Computed values

Q: What does HSE give for tetragonal LaIrSn3 in I4mm?
A: The elastic constant C33 is 143.5 GPa, the elastic constant C44 is 19.00 GPa, the Poisson's ratio (Hill average) is 0.343, the longitudinal speed of sound in a polycrystal is 3.779 km/s, the transverse speed of sound in a polycrystal is 1.849 km/s and the elastic Debye temperature is 211.4 K.